Compound & System & Method & Remark & Result \\
\hline
Ga₂O₃ with an amorphous structure & O atom (bonded to 3 Ga; 2.96 Å from the defect) at an O vacancy (charge 0; the missing O was bonded to 3 Ga; nearest metals Ga at 1.4 Å, Ga at 1.8 Å, Ga at 2.2 Å, Ga at 2.8 Å and Ga at 3.0 Å) & LAK on r2SCAN geometries & such values missed their lab check; a learned potential made the glass & ¹⁷O quadrupole coupling constant (C_Q) 4.95 MHz \\
amorphous InGaZnO_x (In/Ga/Zn molar ratio 3/1/2) & O atom (bonded to 3 In and 1 Zn; 2.99 Å from the defect) at interstitial H (charge -1; as H on metal; nearest metals In at 1.9 Å, In at 2.0 Å, Zn at 2.3 Å, Zn at 2.8 Å and In at 3.2 Å) & r²SCAN & such values missed their lab check; a learned potential made the glass; usually not the lowest form at this charge & ¹⁷O quadrupole coupling constant (C_Q) -1.63 MHz; electric field gradient asymmetry parameter 0.43 \\
amorphous In-Ga oxide (In:Ga = 1:5) & O atom (bonded to 2 In and 1 Ga; 3.26 Å from the defect) at interstitial H (charge +1; as a hydroxyl; nearest metals Ga at 2.4 Å, Ga at 2.6 Å, Ga at 2.7 Å, In at 2.8 Å and In at 2.9 Å) & LAK on r2SCAN geometries & such values missed their lab check; a learned potential made the glass & ¹⁷O quadrupole coupling constant (C_Q) 5.63 MHz \\
amorphous Ga-Zn-O with Ga:Zn = 1:5 & O atom (bonded to 1 Ga and 3 Zn; 3.40 Å from the defect) at an O vacancy holding one H (charge -1; as H on metal; the missing O was bonded to 1 Ga and 3 Zn; nearest metals Ga at 1.7 Å, Zn at 1.8 Å, Zn at 2.3 Å, Zn at 2.6 Å and Zn at 3.1 Å) & LAK on r2SCAN geometries & such values missed their lab check; a learned potential made the glass; it may ionize in a larger cell; metals trap two of the electrons, and in HSE06 such forms are almost never as stable as charge +1 & ¹⁷O quadrupole coupling constant (C_Q) 2.73 MHz \\